Computed values

SOGGA11-X gives PdS6Br2 (P-1, #2) (uniaxial strain ∥ [001]: -1%) a calculated lowest direct band-gap energy E_dir of 4.029 eV.
DFT-r2SCAN gives Ir2MnZn5 (I4/mmm, #139) a net spin moment of 0.49 Bohr magnetons per atom.